compound, symmetry, theory, softest optical mode frequency at q = 0 (negative if unstable) [cm⁻¹]
NbNi2, I4/mmm, DFT-PBEsol, 189.5